We ran r2SCAN meta-GGA on Ti2MnRh2CuAl2 in P-4m2 and found that its electronic DOS at the Fermi energy is 0.31 per eV per atom.
When orthorhombic V5Ga intermetallic in Cmmm, no. 65 is calculated with r2SCAN meta-GGA, the electronic DOS at the Fermi energy is 0.80 per eV per atom.
We ran r2SCAN meta-GGA on orthorhombic Ti2V2Ga3 intermetallic in Cmmm, no. 65 and found that its electronic DOS at the Fermi energy is 0.69 per eV per atom.
When monoclinic manganese vanadium telluride (MnVTe4) in P2/m, no. 10 is calculated with r2SCAN+rVV10, the electronic DOS at the Fermi energy is 0.37 per eV per atom.